crystal & symmetry & functional & result \\
\hline
monoclinic BaCl8Fe2Rb & C2/m & hybrid DFT (HSE06) & maximum absolute local magnetic moment on Fe (atomic-sphere integration) 3.75 μB; maximum absolute local magnetic moment on Cl (atomic-sphere integration) 0.11 μB \\
triclinic Cu2NiO24P6Ti3 & P1 & hybrid DFT (HSE06) & maximum absolute local magnetic moment on Ni (atomic-sphere integration) 1.74 μB; maximum absolute local magnetic moment on Cu (atomic-sphere integration) 0.82 μB \\
monoclinic C10H6Cl6CuN2 & C2/c & hybrid DFT (HSE06) & maximum absolute local magnetic moment on Cu (atomic-sphere integration) 0.67 μB \\
MgCr3Am4O12 & P-1 & hybrid DFT (HSE06) & maximum absolute local magnetic moment on Am (atomic-sphere integration) 5.30 μB; maximum absolute local magnetic moment on Cr (atomic-sphere integration) 2.39 μB \\
triclinic CrF3In & P-1 & hybrid DFT (HSE06) & maximum absolute local magnetic moment on Cr (atomic-sphere integration) 2.89 μB \\
cubic Cs2F6RuTl & Fm-3m & hybrid DFT (HSE06) & maximum absolute local magnetic moment on Ru (atomic-sphere integration) 0.66 μB \\
monoclinic MoO6Sr2Yb & P21/c & hybrid DFT (HSE06) & maximum absolute local magnetic moment on Yb (atomic-sphere integration) 0.97 μB; maximum absolute local magnetic moment on Mo (atomic-sphere integration) 0.51 μB \\
rhombohedral Ag6Cl12Mn & R-3 & hybrid DFT (HSE06) & maximum absolute local magnetic moment on Mn (atomic-sphere integration) 4.16 μB; maximum absolute local magnetic moment on Ag (atomic-sphere integration) 0.25 μB; maximum absolute local magnetic moment on Cl (atomic-sphere integration) 0.19 μB \\
monoclinic Br6NaU & C2 & hybrid DFT (HSE06) & maximum absolute local magnetic moment on U (atomic-sphere integration) 1.16 μB \\
SrCo2(PO4)2·2H2O & C2/m & hybrid DFT (HSE06) & maximum absolute local magnetic moment on Co (atomic-sphere integration) 2.65 μB \\
triclinic Bi2O7Se & P1 & hybrid DFT (HSE06) & maximum absolute local magnetic moment on O (atomic-sphere integration) 0.68 μB \\
tetragonal F8OsRb & P4/nmm & hybrid DFT (HSE06) & maximum absolute local magnetic moment on Os (atomic-sphere integration) 0.51 μB \\